compound  symmetry  case  method  result
Cd4Te3Se  P-43m  -  r²SCAN+rVV10  frequency of the highest phonon mode 182 1/cm; highest longitudinal-optic mode frequency at the Brillouin zone centre 182 1/cm; mean phonon frequency 106 1/cm; first-moment Debye temperature 204 K; width of the widest forbidden frequency range between phonon bands 0 1/cm; ZPE 19.7 meV atom⁻¹
Hg(OH)F  P212121  -  r2SCAN  first moment of the normalized mercury partial phonon density of states 85 1/cm; first moment of the normalized oxygen partial phonon density of states 436 1/cm; first moment of the normalized hydrogen partial phonon density of states 1632 1/cm; first moment of the normalized fluorine partial phonon density of states 201 1/cm
MnV$_3$S$_8$  P6$_3$mc, no. 186  calculated at 600 K  r2SCAN  a-axis κ$_{ph}$ within one 100 nm crystallite 1.6 W/(m K); b-axis κ$_{ph}$ within one 100 nm crystallite 1.6 W/(m K); grain-interior phonon thermal conductivity parallel to c at 100 nm grain size 1.4 W/(m K)
Zn₂CoWO₆  #146  300 K  r²SCAN+U  a-axis κ$_{ph}$ within one 100 nm crystallite 2.1 W/(m K); b-axis κ$_{ph}$ within one 100 nm crystallite 2.1 W/(m K); grain-interior phonon thermal conductivity parallel to c at 100 nm grain size 1.9 W/(m K)